Computed values

We ran LDA on Zr6NiTe2 in P-62m and found that its volume per atom is 20.2 Å³ per atom.